First-principles data

Hf2TiN3 (space group P63mc) by r²SCAN -> formation energy -1.88 eV per atom